First-principles data

When Co in an interstitial position in Ge (at the measured lattice, charge +1, spin 1, about Td symmetry, nucleus: Co with 10 Ge at 2.52 to 2.85 Å, part of the defect and with the most spin) is calculated with PBEsol on HSE06 geometries (remark: transition-metal guests' couplings missed their lab check; the orbital term is left out, and may be large), the isotropic ⁵⁹Co hyperfine coupling a is -89.8 MHz and the axial ⁵⁹Co hyperfine coupling b (A∥ = a + 2b) is 0.00 MHz. When Co in an interstitial position in zinc-blende SiGe (an ordered alloy, charge 0, spin 3/2, about Td symmetry, nucleus: Co with 4 Si at 2.44 to 2.45 Å and 6 Ge at 2.80 to 2.81 Å, part of the defect and with the most spin) is calculated with r2SCAN on HSE06 geometries (remark: transition-metal guests' couplings missed their lab check; the orbital term is left out, and may be large; in a test radical the isotropic part was over 25% off the all-electron value), the isotropic ⁵⁹Co hyperfine coupling a is 314 MHz and the axial ⁵⁹Co hyperfine coupling b (A∥ = a + 2b) is 0.00 MHz.